Calculated properties

Compound  System  Functional  Remark  Result
clean Co(0001)  Cl atom (in Cl2MoO; bonded to Mo) of reacted MoOCl4 (split into Cl2MoO (on Co) and 2 × Cl (on Co)), adsorbed at a surface density of 1.19 × 10¹⁴ per cm²  PBEsol ΔSCF on r2SCAN+rVV10 geometries  its lab check passed, but had no case like this; other products may be lower  Cl 2p3/2 BE (vs. E_F, one-point calibration to experiment) 198.28 eV
bare RuAl(110)  Cl atom (bonded to Al and 2 Ru of the surface) of reacted AlMe2Cl (split into C2H6Al (on Ru) and Cl (on Al and Ru)), coverage 1.00 per nm²  RPBE ΔSCF on r2SCAN+rVV10 geometries  its lab check passed, but had no case like this; other products may be lower  Cl 2p3/2 BE (vs. E_F, one-point calibration to experiment) 198.90 eV
β-Si3N4 (0001) with surface densities of 6.0 nm⁻² for NH2 and 6.0 nm⁻² for NH  Cl atom (in ClH4HfN2; bonded to Hf; accepting an H bond from N) of the adsorbed product of the step N-HfCl2(NH2)* + NH3 → N-HfCl(NH2)2* + HCl (earlier: HfCl4 binds at N-H and loses Cl as HCl, then NH3 replaces the grafted group's Cl with NH2, releasing HCl), adsorbed at a surface density of 0.67 × 10¹⁴ per cm²  PBEsol ΔSCF on r2SCAN+rVV10 geometries  its lab check passed, but had no case like this; the product may have lower forms  Cl 2p3/2 BE (vs. E_vac of the adsorbate-free surface, one-point calibration to experiment) 201.74 eV
clean Mo(110)  Cl atom (bonded to Si, and to Mo of the surface) of intact adsorbed SiH2Cl2, adsorbed at a surface density of 0.89 × 10¹⁴ per cm²  RPBE ΔSCF on r2SCAN+rVV10 geometries  its lab check passed, but had no case like this; at best metastable, as a reacted form is lower  Cl 2p3/2 BE (vs. E_F, one-point calibration to experiment) 198.90 eV
Ir(111)-(2×2) with 0.25 ML of O in fcc sites  Cl atom (bonded to W; Cl-W 2.26 Å; one of 2 alike) of intact adsorbed WCl5, adsorbed at a surface density of 0.98 × 10¹⁴ per cm²  RPBE ΔSCF on r2SCAN+rVV10 geometries  its lab check passed, but had no case like this; a bond of the surface opens  Cl 2p3/2 BE (vs. E_F, one-point calibration to experiment) 198.16 eV
hydroxylated α-Al2O3(0001) (15.3 bridging OH/nm²)  Cl atom (bonded to Hf; accepting an H bond from O; one of 4 alike) of intact adsorbed HfCl4, adsorbed at a surface density of 0.73 × 10¹⁴ per cm²  HSE06 ΔSCF on r2SCAN+rVV10 geometries  its lab check passed, but had no case like this  Cl 2p3/2 BE (vs. E_vac of the adsorbate-free surface, one-point calibration to experiment) 202.09 eV
bare w-ZnO(10-10)  Cl atom (in ClMoO2; bonded to Mo, and to Zn of the surface) of the adsorbed product of the step MoO2Cl2 → MoO2Cl* + Cl*, adsorbed at a surface density of 0.75 × 10¹⁴ per cm²  PBEsol ΔSCF on r2SCAN+rVV10 geometries  its lab check passed, but had no case like this; the product may have lower forms  Cl 2p3/2 BE (vs. E_vac of the adsorbate-free surface, one-point calibration to experiment) 204.30 eV
clean Cu(111)  Cl atom (in Cl3Hf; bonded to Hf; one of 3 alike) of the adsorbed product of the step HfCl4 → HfCl3* + Cl*, adsorbed at a surface density of 1.14 × 10¹⁴ per cm²  RPBE ΔSCF on r2SCAN+rVV10 geometries  its lab check passed, but had no case like this; the product may have lower forms  Cl 2p3/2 BE (vs. E_F, one-point calibration to experiment) 198.92 eV
α-cristobalite-type SiO2(101) with a surface chlorine concentration of 4.9 × 10¹⁸ atoms m⁻²  surface Cl atom (bonded to Si; level with the surface's top heavy atom; one of 4 alike)  r2SCAN ΔSCF on r2SCAN+rVV10 geometries  its lab check passed, but had no case like this  Cl 2p3/2 core-electron binding energy (CEBE) relative to vacuum after calibration to a single measured line 205.94 eV
clean NiSi(010) (Pnma setting, b the shortest axis)  Cl atom (bonded to W, and to Ni of the surface) of intact adsorbed WOCl4, adsorbed at a surface density of 0.89 × 10¹⁴ per cm²  r2SCAN ΔSCF on r2SCAN+rVV10 geometries  its lab check passed, but had no case like this; the thin slab distorts; the surface is metastable, as it has a lower form; at best metastable, as a reacted form is lower  Cl 2p3/2 BE (vs. E_F, one-point calibration to experiment) 198.61 eV
clean Ru(0001)  Cl atom (bonded to 3 Ru of the surface; one of 2 alike) of the adsorbed product of the step MoCl4* → MoCl3* + Cl* (earlier: MoCl5 dissociates at its bond to Cl), adsorbed at a surface density of 0.99 × 10¹⁴ per cm²  r2SCAN ΔSCF on r2SCAN+rVV10 geometries  its lab check passed, but had no case like this; the product may have lower forms  Cl 2p3/2 BE (vs. E_F, one-point calibration to experiment) 198.73 eV
hydroxylated monoclinic HfO2 (-111) facet with 2.3 terminal OH and 2.3 μ-OH groups per nm²  Cl atom (in Cl3Zr; bonded to Zr) of the adsorbed product of the step O-H* + ZrCl4 → O-ZrCl3* + HCl, adsorbed at a surface density of 0.76 × 10¹⁴ per cm²  HSE06 ΔSCF on r2SCAN+rVV10 geometries  its lab check passed, but had no case like this; the product may have lower forms  Cl 2p3/2 BE (vs. E_vac of the adsorbate-free surface, one-point calibration to experiment) 203.77 eV